Calculated properties

Q: What does MACE-MPA-0 (machine-learned potential) give for ordered In1.5Al0.5O3 [Cmc2_1, No. 36]?
A: The bulk modulus B is 140 GPa.

Q: What does PBEsol give for Mo4Al [I4/m]?
A: The bulk modulus B is 237 GPa.